First-principles data

Crystal & Space group & Case & Theory & Mean density of states in a window of roughly ±0.4 eV centred on EF [states/eV per atom] \\
\hline
TaMo3Se4Te4 & No. 8 & - & DFT-r2SCAN & 0.325 \\
Pt3Ag & No. 12 & Pt_Ag (q = 0) center, 36 atoms/cell & DFT-HSE06 & 0.754 \\